Calculated properties

Calculations on the reaction CHCC* → CH* + C2* on Ru(0001) with rev-vdW-DF2 (remark: this method missed its lab check) yield a forward barrier E_a,fwd, referenced to the adsorbed reactant of 1.00 eV.